Simulation summary

According to r2SCAN+rVV10, K3TeF (Pm-3m) has a field gradient Vzz (K) of -1.80 ×10²¹ V/m², a field gradient's asymmetry (K) of 0.00, a quadrupole coupling size (K) of 2.63 MHz, a highest NQR line (K) of 1.31 MHz, a field gradient Vzz (Te) of 0.00 ×10²¹ V/m² and a field gradient Vzz (F) of 0.00 ×10²¹ V/m².